With r2SCAN meta-GGA, we obtain for monoclinic Ir2RuTe6 (C2/m) (remark: metallic, and in good metals electrons carry most of the heat) a mean sound velocity (Debye average) of 2.72 km/s, a max. P-wave velocity V_P over all directions of 5.04 km/s, a lowest elastic wave velocity along any direction of 2.12 km/s, an acoustic impedance Z (polycrystal) of 40.9 MRayl and a Cahill–Watson–Pohl κ_L,min at room temperature of 0.58 W/m-K.
With r2SCAN meta-GGA, we obtain for MgCrO4 (Cmcm) a mean sound velocity (Debye average) of 4.24 km/s, a max. P-wave velocity V_P over all directions of 8.11 km/s, a lowest elastic wave velocity along any direction of 3.55 km/s, an acoustic impedance Z (polycrystal) of 20.9 MRayl and a Cahill–Watson–Pohl κ_L,min at room temperature of 1.24 W/m-K.
With r2SCAN meta-GGA, we obtain for CuGa2AsS2 (I-4m2) a mean sound velocity (Debye average) of 3.24 km/s, a max. P-wave velocity V_P over all directions of 5.68 km/s, a lowest elastic wave velocity along any direction of 2.35 km/s, an acoustic impedance Z (polycrystal) of 25.2 MRayl and a Cahill–Watson–Pohl κ_L,min at room temperature of 0.77 W/m-K.
Calculations on monoclinic Zn3MgO4 (Cm) with r2SCAN meta-GGA yield a mean sound velocity (Debye average) of 3.34 km/s, a max. P-wave velocity V_P over all directions of 6.48 km/s, a lowest elastic wave velocity along any direction of 2.89 km/s, an acoustic impedance Z (polycrystal) of 31.8 MRayl and a Cahill–Watson–Pohl κ_L,min at room temperature of 1.10 W/m-K.